First-principles data

Q: What does vdW-DF3-opt2 give for a sheet of HgPF6Br (space group P1) (2 layers) (remark: doubtful)?
A: The electron affinity (EA) is 10.18 eV.